Computed values

Br6 Ge1 Na2 Pb1 [R3, rhombohedral] by r²SCAN+rVV10 => energy above hull 35 meV/atom, cohesive energy 3.00 eV/atom, density 4.36 g/cm³, formation energy with spin-orbit coupling -1.141 eV/atom
Mg1 O8 Ru2 Sr1 [P-3m1, trigonal] by r2SCAN => energy above hull 129 meV/atom, cohesive energy 4.85 eV/atom, density 3.87 g/cm³
F8 In1 Na2 V1 [Cmmm, orthorhombic] by r²SCAN+U => energy above hull 20 meV/atom, density 3.72 g/cm³
In5 Pt1 Zr1 [P4/mmm, tetragonal] by r2SCAN => electrons per atom (filled shells, In 5p) 2.0, band centre from the Fermi level (filled shells, In 5p) -3.99 eV
Hf2MnPt [P4/mmm] by r2SCAN => colour CIELAB (L*) 77, colour CIELAB (a*) 2, colour CIELAB (b*) 6, colour CIELAB (C*) 7
CoCO3 [Pnma] by r²SCAN+U => field gradient Vzz (Co) -9.61 ×10²¹ V/m², field gradient's asymmetry (Co) 0.17, quadrupole coupling size (Co) 97.6 MHz, highest NQR line (Co) 20.8 MHz, field gradient Vzz (C) 3.21 ×10²¹ V/m², field gradient's asymmetry (C) 0.05
Sr3Y3MgSe8 [R-3m] by r²SCAN+rVV10 => unscreened plasma energy of free electrons 2.40 eV, least unscreened plasma energy over polarisations 2.33 eV, lowest plasmon 1.00 eV, width of clear window above plasmon 2.15 eV, sunlight absorbed by an opaque piece 79 %, daylight through a 10 nm film 91 %
Ba3AgGa2 [Cmmm] by r2SCAN => electrons per atom (filled shells, Ga 4p) 2.7, band centre from the Fermi level (filled shells, Ga 4p) -0.97 eV
Au2 In1 Te1 [P4/mmm, tetragonal] by r2SCAN => nearest neighbours (Au–In) 2.85 Å, nearest neighbours (Au–Te) 2.85 Å
C2H5CuO4P [P21/c] by r²SCAN+rVV10 => bulk over shear modulus 2.04, longitudinal sound speed 4.02 km/s, transverse sound speed 2.19 km/s, mean sound speed 2.44 km/s, Debye temperature 337 K, minimum lattice thermal conductivity 1.0 W/(m K)
Al3 Au8 La3 [C2/m, monoclinic] by r2SCAN => plasma frequency 3.42 eV, rms Fermi velocity 4.42 ×10⁵ m/s, resistivity times mean free path 20.1 ×10⁻¹⁶ Ω m², lowest plasma frequency 2.67 eV, highest plasma frequency 4.27 eV, resistivity times mean free path along best axis 13.6 ×10⁻¹⁶ Ω m²
Br3 Fr1 Ni1 [P6<sub>3</sub>/mmc, hexagonal] by r²SCAN+U+rVV10 => mean electron effective mass 7.90 m_e
Al4 Ca2 In1 Zn3 [P-4m2, tetragonal] by r2SCAN => plasma frequency 5.01 eV, rms Fermi velocity 8.51 ×10⁵ m/s, resistivity times mean free path 18.1 ×10⁻¹⁶ Ω m², lowest plasma frequency 3.17 eV, highest plasma frequency 5.72 eV, resistivity times mean free path along best axis 14.4 ×10⁻¹⁶ Ω m²
Ca1 Ni2 Zn2 [I4/mmm, tetragonal] by r2SCAN => resistivity times mean free path along worst axis 21.0 ×10⁻¹⁶ Ω m²
C12H15BrN2O2 [P21/m] by r²SCAN+rVV10 => bulk modulus 13 GPa
In1 Mg4 Pd2 [P6<sub>3</sub>/mmc, hexagonal] by r2SCAN => formation energy -0.40 eV/atom
Br15 Cs2 La1 O3 Ta6 [P-31c, trigonal] by r²SCAN+rVV10 => field gradient Vzz (O) 1.77 ×10²¹ V/m², field gradient's asymmetry (O) 0.92, quadrupole coupling size (O) 1.10 MHz, highest NQR line (O) 0.294 MHz
Al4 Ga2 Sr3 [C2/m, monoclinic] by r2SCAN => plasma frequency 2.51 eV, rms Fermi velocity 4.16 ×10⁵ m/s, resistivity times mean free path 34.8 ×10⁻¹⁶ Ω m², lowest plasma frequency 1.99 eV, highest plasma frequency 3.16 eV, resistivity times mean free path along best axis 21.9 ×10⁻¹⁶ Ω m²
ordered Cd<sub>0.5</sub>Zn<sub>0.5</sub>O [Cmc2<sub>1</sub>, orthorhombic] by r2SCAN => hole mass (along a) 0.53 m_e, hole mass (along c) 1.6 m_e, hole mass (along b) 9.0 m_e
KTlMo2O8 [P-3m1] by r²SCAN shifted to the HSE06 gap => onset of direct absorption at 1 per μm 4.84 eV, theoretical onset above band gap 0.15 eV, onset of direct absorption at 10 per μm 5.21 eV, direct absorption at 589 nm 0.00 per μm, efficiency of an ideal solar cell 0.5 μm thick by direct absorption 0.0 %
Fe6 Ni1 V5 [Immm, orthorhombic] by r2SCAN => field gradient Vzz (Ni) -1.46 ×10²¹ V/m², field gradient's asymmetry (Ni) 0.88, quadrupole coupling size (Ni) 5.74 MHz, highest NQR line (Ni) 3.22 MHz
Au1 K2 O4 P1 [P2<sub>1</sub>/m, monoclinic] by HSE06 => theoretical least direct gap 3.23 eV, theoretical band gap with spin-orbit coupling 3.14 eV, theoretical least direct gap with spin-orbit coupling 3.15 eV
Ba2 C1 Co2 Ge2 [P-1, triclinic] by r2SCAN => quadrupole coupling size (Co) 50.2 MHz, highest NQR line (Co) 10.6 MHz, field gradient Vzz (Ge) -10.0 ×10²¹ V/m², field gradient's asymmetry (Ge) 0.53, quadrupole coupling size (Ge) 47.4 MHz, highest NQR line (Ge) 7.72 MHz
B4 Cs2 S9 Si1 [C2, monoclinic] by r²SCAN+rVV10 => volume 24.5 Å³/atom